DFT results

At the MN15 level, Pb₄HgSSe₄ (R3m) shows a theoretical smallest direct gap of 2.488 eV.
At the PET-OMAD-S (machine-learned potential) level, HfPdSi (C2/m) shows a formation energy of -0.9 eV/atom.
At the HISS level, PtPdSi₄ (P4/mmm) (external pressure of 5 GPa) shows a lowest optical phonon at the zone centre (negative if imaginary) of 80.65 cm⁻¹.
According to DFT-PBEsol, BaAuAs (P-6m2) has a formation energy of -0.9 eV/atom.
At the r2SCAN+SOC level, WAlO4 (C2/m) (+4.5% shear strain between [100] and [010]) shows a theoretical band gap of 1.4 eV.
According to DFT (LDA), Ga2Al2P3Sb (C2) has a volume of 22 Å³/atom.
At the PET-OMat-S (machine-learned potential) level, Cd₃SSeTe (Imm2) shows a lowest optical phonon at the zone centre (negative if imaginary) of 35.43 cm⁻¹, a mean lattice thermal conductivity at 300 K of 4.234 W/(m K) and a mean lattice thermal conductivity at 300 K with a single isotope of each element of 4.299 W/(m K).
According to PET-MAD-S 1.6 (machine-learned potential), MgNiTh₂N₄ (Pmm2) has a volume of 15 Å³/atom.
According to DFT (LDA), HfSn₄Se₉Te (P3m1) has a density of states within about 0.4 eV of the Fermi level of 0.132 states/eV per atom.
At the DFT-PBEsol level, Hf₂ZrTaSi₂ (Fmm2) shows a theoretical band gap of 0.0 eV.
According to DFT-PBEsol, Ta2Nb7 (C2/m) has a density of states within about 0.2 eV of the Fermi level of 1.448 states/eV per atom.
According to DFT-r2SCAN, rocksalt ScS (+1.2% axial strain in the [110] direction) has a density of states within about 0.2 eV of the Fermi level of 0.518 states/eV per atom, a mean Fermi velocity of 7.407 10⁵ m/s, an energy relative to the unstrained cell of 1.055 meV/atom and a uniaxial stress, positive in tension of 1.523 GPa.
At the DFT-HSE06 level, SrCaAu₂Zn₂ (C2/m) shows a volume of 24 Å³/atom.
At the WC level, Na₃TaSe₄ (I-42m) shows an electron effective mass of 0.99 m_e.
According to DFT-PBEsol, YWN₃ (R3c) (-1% axial strain in the [11-20] direction) has a static dielectric constant of 78.
At the SevenNet-0 (machine-learned potential) level, Sr5Sb2OTe (P4/mmm) shows an elastic constant C44 of 6.15 GPa, a Poisson's ratio (Hill average) of 0.342, a longitudinal speed of sound in a polycrystal of 3.413 km/s, a transverse speed of sound in a polycrystal of 1.674 km/s and an elastic Debye temperature of 174.7 K.
According to DFT-PBEsol, SrAuAs (P6₃/mmc) has a density of 8.252 g/cm³, a mean distance to the nearest neighbour of 2.822 Å, a lattice constant a of 4.453 Å, a lattice constant c of 8.427 Å and a mean distance from the Sr site to its 12 nearest neighbours of 3.324 Å.
According to DFT-PBEsol, Ga₂Se₂Te (I4₁md) (-3% isotropic strain within the (110) plane) has a lowest optical phonon at the zone centre (negative if imaginary) of 38.46 cm⁻¹.
At the DFT-PBEsol level, NiAs-type AlAs (P63/mmc) (-2.4% biaxial strain in the (0001) plane) shows a lowest optical phonon at the zone centre (negative if imaginary) of 145.9 cm⁻¹.
According to revTPSS, SrVF6 (R-3m) (+2% biaxial strain in the (11-20) plane) has a largest spin moment on one atom of 0.921 μB.
At the DFT-r2SCAN level, C15 TiCo2 (Fd-3m) (+3.6% shear strain between [001] and [110]) shows a lowest optical phonon at the zone centre (negative if imaginary) of -34.57 cm⁻¹.
According to DFT-PBEsol, YCuTeS (Cm) has a mean distance from S to its nearest neighbour of 2.307 Å and a mean distance from Te to its nearest neighbour of 2.567 Å.
According to DFT-HSE06, PdTe (R3m) has a lowest optical phonon at the zone centre (negative if imaginary) of 78.04 cm⁻¹.
According to DFT-PBEsol, Zr₃NbSi₂C₂ (P3m1) has a volume of 15 Å³/atom.
According to SOGGA, ZnHg₂Te₃ (I-4m2) has a lowest optical phonon at the zone centre (negative if imaginary) of 21.44 cm⁻¹.
At the DFT-r2SCAN level, AgCu₂I₄ (P-42m) (remark: without LO-TO splitting) shows a highest zone-center phonon of 154 cm-1.
According to DFT-PBEsol, BaSr2Mg (P4mm) has a resistivity times mean free path, ρλ (mean over directions) of 28.72 10⁻¹⁶ Ω m², a resistivity times mean free path, ρλ (in the basal plane) of 27.31 10⁻¹⁶ Ω m², a resistivity times mean free path, ρλ (along c) of 32.01 10⁻¹⁶ Ω m², a Poisson's ratio (Hill average) of 0.247, a longitudinal speed of sound in a polycrystal of 2.894 km/s and a transverse speed of sound in a polycrystal of 1.677 km/s.
At the rigid-ion Morse (force field) level, ordered Sn₀.₅Si₀.₅O₂ (I-4) (external pressure of 5 GPa) (remark: doubtful: it relaxed to a cell whose proportions differ from the given one's by over 8%) shows a volume of 14 Å³/atom.
According to DFT-PBEsol, MnSe (I-4m2) has a magnetic moment of 0.0 μB/atom.
At the DFT-HSE06 level, LiFe2IO6 (R3) (on the lattice of LiNi2IO6) shows a lowest optical phonon at the zone centre (negative if imaginary) of 133.2 cm⁻¹.
At the MACE-MPA-0 (machine-learned potential) level, Ni2AgAl3 (Cmmm) shows a lowest optical phonon at the zone centre (negative if imaginary) of 37.91 cm⁻¹.
At the PBEsol+D3 level, AlPSeS₂ (C2/m) (remark: doubtful: it includes the strain energy of another functional's geometry) shows an energy of mixing from AlPSe3 and AlPS3 in the C2/m structure of 30.55 meV/atom.